Simulation summary

formula & symmetry & case & functional & remark & result \\
\hline
bixbyite indium sesquioxide & - & hydrogen in an interstitial position paired with the oxygen self-interstitial, charge 0, spin 1/2, about C1 symmetry, nucleus: O with 4 In at 2.12 to 2.26 Å and 1 O at 2.42 Å, 2.42 Å from the atom with the most spin & DD-PBE0 on HSE06 geometries & this charge is never the stable one & isotropic hyperfine interaction with the oxygen-17 nucleus -29.4 MHz; ¹⁷O axial hyperfine parameter b with A∥ = a + 2b -19.2 MHz; e²qQ/h for ¹⁷O -1.14 MHz; spin density integrated over the atom's Voronoi cell 0.109 electrons \\
low-density amorphous InGaZnO4 (5.53 g/cm³) & - & Zn atom (bonded to 4 O at 1.94 to 2.02 Å), defect-free, quenched sample 4 & r²SCAN & such values missed their lab check; a learned potential made the glass & C_Q(⁶⁷Zn) 19.1 MHz; electric field gradient asymmetry parameter 0.89 \\
polar Pca2₁ phase of HfO2 with 6.25 cat.% Nd and compensating vacancies on 1.56% of O sites & - & (111) film at -2% biaxial strain, one quasi-random Hf30Nd2O63 cell & HSE06 on r2SCAN+rVV10 geometries & not checked against measurements; 4f levels left out & calculated bandgap energy (counting any defect levels) 5.27 eV \\
cubic boron monoarsenide & F-43m & nickel in an interstitial position, neutral, 1e20 defects/cm³, 300 K, relaxation-time approximation & r2SCAN + T-matrix and Boltzmann transport & this method missed its lab check; rough, as an atom is too loosely held to be harmonic & phonon frequency f_50 at 50% of the accumulated κph 4.9 THz; phonon mean free path (MFP) at which cumulative κ reaches 50% of the total 180 nm \\
TiO2 termination of the clean tetragonal SrTiO3(001) surface & - & etch step *Ti + *OH + HBr(g) → *Ti-Br + H2O(g) (HBr turning OH into H2O, with its Br going to Ti; once the site has reacted with 1 HBr), 1.21 nm² cell & r2SCAN+rVV10 & the reference surface relaxed to a lower form & r(Ti–Br) for the newly formed bond, product 2.67 angstrom \\
β-carborundum & - & boron substitutional on silicon, 3C polytype, charge 0, spin 1/2, about C3v symmetry & PBEsol on HSE06 geometries & - & total boron spin population 0.03 electrons; total carbon spin population 0.88 electrons; total silicon spin population 0.09 electrons \\
reactant complex of the gas-phase oxidative addition Mo(CH2CHCH2)Cp(CO) + CH3CH2I → Mo(CH2CHCH2)(C2H5)CpI(CO) & - & singlet & ωB97X-D3(BJ) & - & interatomic distance R(C-I) for the bond cleaved during the reaction 2.13 angstrom; C-I MBO (bond broken on reaction) 0.99; molybdenum–carbon distance for the bond that the reaction forms 3.94 angstrom; Mayer bond order of the new Mo–C bond made by the reaction 0.00; molybdenum–iodine distance for the bond that the reaction forms 2.72 angstrom; Mayer bond order of the new Mo–I bond made by the reaction 0.66 \\
NF3 on bare, buckled-dimer Si0.5Ge0.5(100) with p(2×2) periodicity & - & coverage 0.82 per nm², intact & ωB97M-V//r2SCAN+rVV10 & the same calculation in r2SCAN+rVV10 missed its lab check; one random arrangement of the alloy; at best metastable, as a reacted form is lower in r2SCAN+rVV10 & electronic adsorption energy ΔE_ads, exothermic negative -0.35 eV \\
a-Ga2O3 & - & O atom (neighbours Ga at 1.87 Å (which has 5 O), Ga at 1.89 Å (5 O), Ga at 1.93 Å (3 O); 2.9 Å from the defect) at an O vacancy (charge +1; the missing O was bonded to 3 Ga; nearest metals Ga at 1.6 Å, Ga at 2.8 Å, Ga at 2.9 Å, Ga at 3.2 Å and Ga at 3.3 Å) & HSE06 on r2SCAN geometries & not checked against measurements; a learned potential made the glass; this form is never the stable one in HSE06 & contact hyperfine parameter for O-17 -40.7 MHz; ¹⁷O hyperfine tensor eigenvalue closest to zero -29.4 MHz; intermediate-magnitude principal value of the ¹⁷O hyperfine tensor -29.6 MHz; principal ¹⁷O hyperfine coupling constant of largest magnitude -63.0 MHz \\
gas-phase dissociative electron attachment e⁻ + NiCl2(NCMe) → NiCl(NCMe)⁻ + Cl & - & NCMe: acetonitrile & B2GP-PLYP-D3(BJ)//ωB97X-D3(BJ) & not checked against measurements & Eth (thermochemical, 0 K) 1.84 eV \\
RuF adsorbed on SiF-precovered Ru(0001) with 7.9 SiF per nm² & - & 1.02 nm² cell & optB88-vdW//rev-vdW-DF2 & the same calculation in rev-vdW-DF2 missed its lab check on clean surfaces; the layer rearranges into a lower form than its reference; the search may have missed a lower arrangement of the layer & ΔEf (vs. Ru(s), HF(g), H2(g)) 0.51 eV; change in E_ads with respect to the pristine surface (positive = less strongly bound) 0.40 eV \\
gas-phase dissociation AsH2(NEt2) → AsH(NEt2) + H & - & - & r2SCAN-D4//ωB97X-D3(BJ) & not checked against measurements & bond dissociation energy at 0 K 2.69 eV \\
amorphous oxide of Ga and Zn in the atomic ratio 1:1 & - & Zn atom (neighbours O at 1.95, 1.95 and 2.05 Å; nearest metal Ga at 2.64 Å; 4.6 Å from the defect) at an O vacancy holding one H (charge 0; as H on metal; the missing O was bonded to 2 Ga and 2 Zn; nearest metals Zn at 1.9 Å, Zn at 2.0 Å, Ga at 2.4 Å, Ga at 2.4 Å and Zn at 3.1 Å) & r²SCAN & not checked against measurements; a learned potential made the glass; the isotropic part lacks core polarization; this form is never the stable one in HSE06 & a_iso(⁶⁷Zn) 190 MHz; ⁶⁷Zn hyperfine tensor eigenvalue closest to zero 181 MHz; principal value of A(⁶⁷Zn) with the second-largest magnitude 182 MHz; principal ⁶⁷Zn HFCC (largest in magnitude) 208 MHz \\
reaction Ir(acac)(CO)2(g) + 1/2 chd(g) → Ir(s) + Hacac(g) + 1/2 C6H6(g) + 2 CO(g) & - & Hacac: acetylacetone (enol), acac: acetylacetonate, chd: 1,3-cyclohexadiene & r2SCAN+rVV10//rev-vdW-DF2 & this method missed its lab check, putting depositions too far uphill & ΔEel for the reaction 1.10 eV; reaction free energy ΔG(T = 200 °C, pi = 1 bar for each gas) -0.46 eV; reaction free energy ΔG(T = 300 °C, pi = 1 bar for each gas) -0.75 eV; reaction free energy ΔG(T = 400 °C, pi = 1 bar for each gas) -1.03 eV \\
α-quartz silicon dioxide & P3221 & magnesium in an interstitial position, with the pure elements as reservoirs & rev-vdW-DF2 with HSE06 band edges & a lower state may be missing; an unsure finite-size correction; not checked against measurements & ΔHf (EF = E_VBM + Eg/2) -0.36 eV; stable charge state q at midgap EF 2 e \\
(100)-oriented orthorhombic Hf0.5Zr0.5O2 on amorphous SiO2 & - & O atom (bonded to 2 Hf at 2.11 to 2.23 Å and 2 Zr at 2.13 to 2.22 Å; 2.4 Å from the defect's centre; 5.0 Å into the orthorhombic Hf0.5Zr0.5O2 from the interface) at an O vacancy (charge -2; 5.7 Å into the orthorhombic Hf0.5Zr0.5O2 from the interface) in a stack & HSE06 & one small model of the interface; the alloy is an ordered stand-in & q_IAO(O) in the ground state -0.77 e \\